Formula  Space group  System  Theory  Remark  Result
zinc-blende InP  F-43m  O on P's site next to Si on In's site, charge +2, Cs symmetry  HSE06 at r²SCAN's lattice  the defect has a further local mode, which wasn't calculated  Si-O bond distance at the defect in the 64-site cell with one k-point 1.617 Å
HfO₂  Pca2₁  Va(Hf)-Si(Hf) complex, charge state -4, C1 symmetry  PBEsol at r²SCAN's lattice  -  shortest Si–O bond length at the defect 1.592 Å